LDA predicts that CsCuF<sub>3</sub> [P4/mbm, tetragonal] has a N(E) within ~0.2 eV of E<sub>F</sub> of 0.231 states/eV per atom and a largest atomic spin magnetic moment of 0.001 Bohr magnetons.
PBEsol+SOC gives FeCoPt (110) [I4mm, tetragonal] (3.8 Å thick) a N(E) within ~0.2 eV of E<sub>F</sub> of 1.221 states/eV per atom, a largest atomic spin magnetic moment of 2.999 Bohr magnetons and a max. abs. orbital moment on a single atom of 0.096 Bohr magnetons.
MS-PBEl gives Ca<sub>2</sub>In<sub>3</sub> (100) [Fdd2, orthorhombic] (8.1 Å thick) a N(E) within ~0.2 eV of E<sub>F</sub> of 0.574 states/eV per atom.
vdW-DF3-opt1 predicts that CaPdGa<sub>2</sub>Ge [I4mm, tetragonal] has a N(E) within ~0.2 eV of E<sub>F</sub> of 0.329 states/eV per atom.
SOGGA predicts that YTiIr<sub>2</sub>Al (100) [I-4m2, tetragonal] (4.0 Å thick) (remark: doubtful) has a N(E) within ~0.2 eV of E<sub>F</sub> of 0.764 states/eV per atom.
HSEsol predicts that Ba<sub>3</sub>Ti<sub>2</sub>O<sub>6</sub> (101) [I4/mmm, tetragonal] (3.9 Å thick) has a N(E) within ~0.2 eV of E<sub>F</sub> of 0.574 states/eV per atom.
GGA-PBEsol predicts that a (110) film of NbO (about 10 Å thick) has a N(E) within ~0.2 eV of E<sub>F</sub> of 0.600 states/eV per atom.
GGA-PBEsol gives Sr<sub>2</sub>Pt<sub>2</sub>In (010) [C2/c, monoclinic] (5.9 Å thick) a N(E) within ~0.2 eV of E<sub>F</sub> of 0.540 states/eV per atom.
r²SCAN predicts that Sc<sub>5</sub>Ru<sub>4</sub>Au (110) [P4/mmm, tetragonal] (6.8 Å thick) has a N(E) within ~0.2 eV of E<sub>F</sub> of 0.957 states/eV per atom.
optPBE-vdW gives CeOBiS<sub>2</sub> [P4/nmm, tetragonal] a N(E) within ~0.2 eV of E<sub>F</sub> of 2.008 states/eV per atom, a near-E<sub>F</sub> spin polarization of 85.80 % and a largest atomic spin magnetic moment of 0.680 Bohr magnetons.
HSE predicts that a (010)-oriented slab of Bi<sub>2</sub>InSbTe<sub>6</sub> (ca. 10 Å thick, in the ordered crystal's own setting) has a N(E) within ~0.2 eV of E<sub>F</sub> of 0.468 states/eV per atom.
r2SCAN+rVV10 predicts that Zr2CrZn [P4/mmm] has a N(E) within ~0.2 eV of E<sub>F</sub> of 1.048 states/eV per atom and a mean Fermi velocity ⟨v<sub>F</sub>⟩ of 2.996 10⁵ m/s.
HSEsol predicts that ZrRhAs (10-10) [P-62m, hexagonal] (22.9 Å thick) (remark: doubtful: the cell's symmetry or starting geometry may have kept it from a lower structure) has a N(E) within ~0.2 eV of E<sub>F</sub> of 0.341 states/eV per atom.
HISS predicts that the (100) surface of SrLa2Sn2 [P4/mbm] (13.5 Å film) has a N(E) within ~0.2 eV of E<sub>F</sub> of 0.428 states/eV per atom.
GGA-PBEsol predicts that Au<sub>4</sub>Cu<sub>4</sub>Sn (001) [I4/m, tetragonal] (6.5 Å thick) (remark: doubtful) has a N(E) within ~0.2 eV of E<sub>F</sub> of 0.422 states/eV per atom.
GGA-PBEsol gives LaMn<sub>3</sub>Ge<sub>2</sub> (10-10) [P6<sub>3</sub>/mmc, hexagonal] (3.5 Å thick) a N(E) within ~0.2 eV of E<sub>F</sub> of 1.175 states/eV per atom, a near-E<sub>F</sub> spin polarization of -26.22 % and a largest atomic spin magnetic moment of 3.719 Bohr magnetons.
HSE gives a (111)-oriented slab of Cr<sub>2</sub>Pt<sub>6</sub>B (film thickness ~14 Å, plane indexed on the ordered lattice, W replacing the outermost Cr atoms) a N(E) within ~0.2 eV of E<sub>F</sub> of 0.339 states/eV per atom, a near-E<sub>F</sub> spin polarization of 53.04 % and a largest atomic spin magnetic moment of 3.865 Bohr magnetons.
HSE predicts that LuWO<sub>4</sub> (010) [P2/c, monoclinic] (5.5 Å thick) has a N(E) within ~0.2 eV of E<sub>F</sub> of 0.347 states/eV per atom.
r2SCAN+rVV10 gives TiV<sub>3</sub> (001) [Cmcm, orthorhombic] (4.2 Å thick) a N(E) within ~0.2 eV of E<sub>F</sub> of 1.046 states/eV per atom.
GGA-PBEsol predicts that La<sub>2</sub>Rh<sub>2</sub>Pd (100) [Immm, orthorhombic] (6.9 Å thick) has a N(E) within ~0.2 eV of E<sub>F</sub> of 0.824 states/eV per atom.
HSE predicts that Nb<sub>2</sub>Co<sub>2</sub>In (100) [P4/mbm, tetragonal] (3.5 Å thick) has a N(E) within ~0.2 eV of E<sub>F</sub> of 0.495 states/eV per atom, a near-E<sub>F</sub> spin polarization of 45.65 % and a largest atomic spin magnetic moment of 1.903 Bohr magnetons.
LDA gives a sheet of FeNiTe [P-3m1] (1 layer) a N(E) within ~0.2 eV of E<sub>F</sub> of 0.722 states/eV per atom, a near-E<sub>F</sub> spin polarization of -16.34 %, a largest atomic spin magnetic moment of 2.163 Bohr magnetons, a spin-orbit-induced magnetic anisotropy energy (positive for an easy axis) of -0.020 meV atom⁻¹, an E<sub>MCA</sub>/A of the film (> 0 for easy axis) of -0.146 mJ/m² and an element-resolved orbital moment for the most magnetic element of 0.051 Bohr magnetons.
GGA-PBEsol predicts that CaMgGa<sub>2</sub>Al (100) [I-4m2, tetragonal] (6.4 Å thick) has a N(E) within ~0.2 eV of E<sub>F</sub> of 0.681 states/eV per atom.
r²SCAN gives Hf<sub>2</sub>VN<sub>3</sub> (10-10) [P-3m1, trigonal] (10.8 Å thick) (remark: doubtful) a N(E) within ~0.2 eV of E<sub>F</sub> of 0.431 states/eV per atom.
AM05 gives CaRuAsF (101) [P4/nmm, tetragonal] (10.8 Å thick) a N(E) within ~0.2 eV of E<sub>F</sub> of 0.314 states/eV per atom.
HSE predicts that the (10-10) surface of Sc3IrRh2Sn3 [P-62m] (12.8 Å film) has a N(E) within ~0.2 eV of E<sub>F</sub> of 0.537 states/eV per atom.
HSE03 gives a (110)-oriented slab of ZrNi<sub>2</sub>Ga (film thickness ~8 Å) a N(E) within ~0.2 eV of E<sub>F</sub> of 0.421 states/eV per atom.
HSE gives Pt<sub>3</sub>Zn<sub>2</sub> (110) [P4/mmm, tetragonal] (4.0 Å thick) a N(E) within ~0.2 eV of E<sub>F</sub> of 0.357 states/eV per atom.
GGA-PBEsol gives Cu<sub>5</sub>Al (10-10) [P-62m, hexagonal] (7.6 Å thick) a N(E) within ~0.2 eV of E<sub>F</sub> of 0.339 states/eV per atom.
LDA gives the (101) surface of CaY2Zn2 [P4/mbm] (11.8 Å film) a N(E) within ~0.2 eV of E<sub>F</sub> of 1.259 states/eV per atom.
GGA-PBEsol predicts that LiMoOsAl (110) [F-43m, cubic] (4.3 Å thick) has a N(E) within ~0.2 eV of E<sub>F</sub> of 1.004 states/eV per atom.
GGA-PBEsol predicts that Ru₄IrNiAl₄ (110) [No. 99] (slab thickness = 8.3 Å) has a N(E) within ~0.2 eV of E<sub>F</sub> of 0.989 states/eV per atom.